Simulation summary

Compound; Functional; Remark; Result
divanadium carbide (111) (ζ-Fe2N structure) with a cobalt aluminide (110) overlayer; r2SCAN+rVV10; -; "interface separation energy 3.44 J/m2; effective work of adhesion min(W_sep, 2γ_metal) 3.44 J/m2; Young–Dupré contact angle 73.2 °; interfacial spacing d 1.59 angstrom"
sodium magnesium fluoride (001)/yttrium scandate (100); r2SCAN+rVV10; -; "work of separation per unit area 2.22 J/m2; shortest nearest-neighbor distance across the interface 1.97 angstrom; dipole potential step across the interface -0.604 eV"
titanium nitride (100)/vanadium(110), fit 3; r2SCAN+rVV10; -; "work of separation per unit area 3.56 J/m2; shortest nearest-neighbor distance across the interface 2.01 angstrom; contact potential -2.15 eV"
lanthanum oxybromide (001)/gallium germanium telluride (0001); r2SCAN+rVV10; -; "work of separation per unit area 0.183 J/m2; shortest nearest-neighbor distance across the interface 3.81 angstrom; dipole potential step across the interface -0.0664 eV"
Fm-3m AgBr(100) on Pbam PbZrO3(001); r2SCAN+rVV10; -; "work of separation per unit area 0.960 J/m2; shortest nearest-neighbor distance across the interface 2.42 angstrom; dipole potential step across the interface 1.22 eV"
cubic cadmium sulfide (110)/tetragonal barium titanate (110), fit 2; r2SCAN+rVV10; -; "work of separation per unit area 1.14 J/m2; shortest nearest-neighbor distance across the interface 2.46 angstrom; dipole potential step across the interface 1.03 eV"
trititanium aluminide (0001)/neodymium oxychloride (001); r2SCAN+rVV10; this method failed a lab check: work of separation; work of separation per unit area 0.827 J/m2
F-43m GaAs(110) on Fd-3m ZnAl2O4(110); r2SCAN+rVV10; -; "work of separation per unit area 1.19 J/m2; shortest nearest-neighbor distance across the interface 1.93 angstrom; dipole potential step across the interface 0.0813 eV"
gold(100)/vanadium monoboride (010), fit 3; r2SCAN+rVV10; -; "work of separation per unit area 4.58 J/m2; shortest nearest-neighbor distance across the interface 2.53 angstrom; contact potential 1.13 eV"
MgCu2(111)/barium stannate (100), fit 2; r2SCAN+rVV10; this method failed a lab check: work of separation; work of separation per unit area 2.66 J/m2
SrPd2(110)/calcium zirconate (100); r2SCAN+rVV10; this method failed a lab check: work of separation; work of separation per unit area 1.50 J/m2
magnesium oxide (100)/cesium fluoride (100), fit 2; r2SCAN+rVV10; -; "work of separation per unit area 0.325 J/m2; shortest nearest-neighbor distance across the interface 2.00 angstrom; dipole potential step across the interface 1.07 eV"
SrN2O6(100)/Ba2NF(10-14); r2SCAN+rVV10; -; "work of separation per unit area 0.432 J/m2; shortest nearest-neighbor distance across the interface 2.89 angstrom; dipole potential step across the interface 2.14 eV"
tetragonal hafnium oxide (001)/ScAlN2(010) [wurtzite (10-10)]; r2SCAN+rVV10; -; "work of separation per unit area 2.28 J/m2; shortest nearest-neighbor distance across the interface 2.06 angstrom; dipole potential step across the interface 2.12 eV"
Fm-3m Ar(100) on P63mc MgTe(10-10); r2SCAN+rVV10; -; "work of separation per unit area 0.0769 J/m2; shortest nearest-neighbor distance across the interface 3.32 angstrom; dipole potential step across the interface -0.327 eV"
CaTi2O4(001)/hafnium dodecaboride (110); r2SCAN+rVV10; -; "work of separation per unit area 2.47 J/m2; shortest nearest-neighbor distance across the interface 1.45 angstrom; contact potential -2.37 eV"
Ca3SiO(100)/beryllium sulfide (110); r2SCAN+rVV10; -; "work of separation per unit area 0.559 J/m2; shortest nearest-neighbor distance across the interface 2.78 angstrom; dipole potential step across the interface -1.44 eV"
sodium bromide (100)/AgIn5Se8(001); r2SCAN+rVV10; -; "work of separation per unit area 0.344 J/m2; shortest nearest-neighbor distance across the interface 2.97 angstrom; dipole potential step across the interface -0.139 eV"
P2/c ZnWO4(010) on P63/mmc BaNiO3(11-20); r2SCAN+rVV10; -; "work of separation per unit area 1.14 J/m2; shortest nearest-neighbor distance across the interface 2.10 angstrom; dipole potential step across the interface 1.15 eV"
tin tungstate (010)/niobium pentoxide (100); r2SCAN+rVV10; -; "work of separation per unit area 0.568 J/m2; shortest nearest-neighbor distance across the interface 2.34 angstrom"
strontium oxide (100)/CaPtO3(110); r2SCAN+rVV10; -; "work of separation per unit area 0.925 J/m2; shortest nearest-neighbor distance across the interface 2.42 angstrom; dipole potential step across the interface -1.34 eV"
P-3m1 NiTe2(0001) on I4/m Nb5Se4(100); r2SCAN+rVV10; -; "work of separation per unit area 0.327 J/m2; shortest nearest-neighbor distance across the interface 2.87 angstrom; contact potential 0.652 eV"
potassium magnesium fluoride (110)/BST50(100) [perovskite (110)], fit 2; r2SCAN+rVV10; -; "work of separation per unit area 2.20 J/m2; shortest nearest-neighbor distance across the interface 2.02 angstrom; dipole potential step across the interface 0.194 eV"
Fm-3m CeO2(110) on Cmc21 Bi2SiO5(110); r2SCAN+rVV10; -; "work of separation per unit area 1.66 J/m2; shortest nearest-neighbor distance across the interface 2.16 angstrom; dipole potential step across the interface -0.496 eV"
lanthanum oxybromide (001)/sodium bromide (100); r2SCAN+rVV10; -; "work of separation per unit area 0.369 J/m2; shortest nearest-neighbor distance across the interface 2.87 angstrom; dipole potential step across the interface 0.367 eV"
silica(001) (P4_12_12)/hexagonal gallium nitride (10-10); r2SCAN+rVV10; -; "work of separation per unit area 0.611 J/m2; shortest nearest-neighbor distance across the interface 1.76 angstrom; dipole potential step across the interface 0.504 eV"
LaCu2(10-11)/AlGaN2(010) [wurtzite (10-10)]; r2SCAN+rVV10; this method failed a lab check: work of separation; work of separation per unit area 2.63 J/m2
platinum(100)/vanadium nitride (100); r2SCAN+rVV10; -; "work of separation per unit area 2.73 J/m2; shortest nearest-neighbor distance across the interface 2.04 angstrom; contact potential 1.97 eV"
zinc telluride (100)/barium hexafluorosilicate (11-20); r2SCAN+rVV10; -; "work of separation per unit area 0.296 J/m2; shortest nearest-neighbor distance across the interface 2.30 angstrom; dipole potential step across the interface 0.690 eV"
rhodium(111)/rhenium(0001), fit 3; r2SCAN+rVV10; -; "work of separation per unit area 5.26 J/m2; shortest nearest-neighbor distance across the interface 2.47 angstrom; contact potential 0.0589 eV"
aluminum phosphide (100)/calcium oxide (100); r2SCAN+rVV10; -; "work of separation per unit area 1.47 J/m2; shortest nearest-neighbor distance across the interface 1.82 angstrom; dipole potential step across the interface 2.81 eV"
strontium oxide (100)/BaHfN2(001); r2SCAN+rVV10; -; "work of separation per unit area 0.522 J/m2; shortest nearest-neighbor distance across the interface 2.84 angstrom; dipole potential step across the interface -0.114 eV"